Computed values

Compound; Case; Theory; Remark; s contribution to the local spin moment in the PAW sphere [electrons]; p-projected spin density integrated over the atomic PAW sphere [electrons]; Spin-up minus spin-down d occupation in the atom's PAW sphere [electrons]
melt-quenched amorphous InGaZnO4 (quench rate 270 K/ps); "In atom (neighbours O at 2.06, 2.12, 2.15 and 2.16 Å; nearest metal Zn at 2.82 Å; 2.1 Å from the defect) at an O vacancy holding one H (charge 0; as H on metal; the missing O was bonded to 1 In, 1 Ga and 1 Zn; nearest metals Zn at 1.7 Å, In at 2.1 Å, Ga at 2.5 Å, Zn at 3.2 Å and Zn at 3.5 Å)"; LAK on r2SCAN geometries; "a learned potential made the glass; this form is never the stable one in HSE06"; 0.036; 0.047; 0.021